Simulation summary

We ran DFT (LDA) on As$_{\mathrm{Se}}$ in a sheet of Bi$_2$S$_2$Se (1-in-7 replacement) and found that its total spin magnetic moment of the cell is 0.997 μ_B and its largest local spin magnetic moment μ$_{spin}$ is 0.359 μ_B.

When S$_{\mathrm{As}}$ in CuAl$_3$As$_2$Se$_2$ [P$\bar{4}$m2] (1-in-8 replacement) is calculated with DFT-PBEsol (remark: doubtful), the total spin magnetic moment of the cell is 0.323 μ_B and the largest local spin magnetic moment μ$_{spin}$ is 0.010 μ_B.